| formula | symmetry | system | method | remark | result |
|---|---|---|---|---|---|
| fcc calcium | #225 | external pressure of 3 GPa | LDA | doubtful: the average over energy may be far from the value at the Fermi level itself, and can even change the other way | mean density of states in a window of roughly ±0.2 eV centred on EF 1.022 states/eV per atom |
| Heusler ScAu2Al | - | - | LDA | - | mean density of states in a window of roughly ±0.2 eV centred on EF 0.439 states/eV per atom; mean Fermi velocity ⟨vF⟩ 7.021 10⁵ m/s |
| W2AlN | P63/mmc | - | PBEsol | - | mean density of states in a window of roughly ±0.2 eV centred on EF 0.502 states/eV per atom |
| TaNb2 | Fd-3m | on the lattice of TaV2 | AM05 | - | mean density of states in a window of roughly ±0.2 eV centred on EF 0.530 states/eV per atom |